First-principles data

At the r²SCAN+rVV10 level, C11H16ClNO2 (space group P-1) shows a H–O nearest-neighbor distance of 1.01 angstrom, a C–H nearest-neighbor distance of 1.08 angstrom, a C–O nearest-neighbor distance of 1.22 angstrom, a C–N nearest-neighbor distance of 1.35 angstrom, a closest C–C contact distance of 1.38 angstrom and a H–Cl nearest-neighbor distance of 1.95 angstrom.
According to DFT (r2SCAN), K2TiSi6O15 (space group Cc) has an electron DOS mass m_de of 32 m_0, a N_c at room temperature of 4.5e+21 cm⁻³, a CB1–CB2 separation of 0.00 eV, a m_h* of 6.9 m_0, a hole density-of-states effective mass of 8.3 m_0 and an effective valence band density of states (300 K) of 6e+20 cm⁻³.
According to r²SCAN shifted to the HSE06 gap, CsPdRhF6 (space group Imma) has an E_onset (direct absorption, α = 1/μm) of 3.18 eV, a calculated absorption onset relative to the band gap of 0.08 eV, an E_onset (direct absorption, α = 10/μm) of 3.75 eV, an α_dir(589 nm) of 0.00 per μm and an ideal solar cell efficiency η (thickness L = 0.5 μm, direct absorption) of 2.8 %.
At the DFT (r2SCAN) level, Mn2S3 (space group P-31c) shows a calculated VBM–CBM gap of 0.0 eV.
At the DFT (r2SCAN) level, Ni5Al (space group P-62m) shows a reflectivity at 450 nm of 56 %, a reflectivity at 550 nm of 64 %, a reflectivity at 633 nm of 66 % and a reflectivity at 650 nm of 67 %.
At the DFT (r2SCAN) level, Ni2PtZn (space group I4/mmm) shows an average Bader volume per Ni atom of 10.9 Å³, an average Bader volume per Pt atom of 17.6 Å³ and an average Bader volume per Zn atom of 10.3 Å³.
At the DFT (r2SCAN) level, Mg6Ag5Al (space group Immm) shows a lightness (L*) of 92, a CIELAB a* of -1, a yellowness (b*) of -1 and a C*_ab of 2.
According to DFT (r2SCAN), AgTaF6 (space group P-31c) has an energy above the convex hull of 6 meV atom⁻¹, a cohesive energy of the solid of 4.97 eV atom⁻¹, a density of 5.12 g/cm³ and a formation energy with SOC of -2.957 eV atom⁻¹.
According to r²SCAN+rVV10, FrNaCl2 (space group P4/nmm) has a m_h* (ab plane) of 1.7 m_0 and a hole effective mass along the c axis of 21 m_0.
According to DFT (r2SCAN), ScHfZrCu (space group P4mm) has a reflectivity at 450 nm of 53 %, a reflectivity at 550 nm of 50 %, a reflectivity at 633 nm of 54 % and a reflectivity at 650 nm of 55 %.
According to r²SCAN+rVV10, Zn2TcBr8 (space group C2/m) has an enthalpy of formation of -0.7 eV atom⁻¹.
According to r²SCAN+rVV10, K2RaSnTe4 (space group I-42m) has an electric field gradient V_zz at Sn of 0.60 ×10²¹ V/m², a η_Q(Sn) of 0.00, an electric field gradient V_zz at Te of 54.9 ×10²¹ V/m² and a η_Q(Te) of 0.15.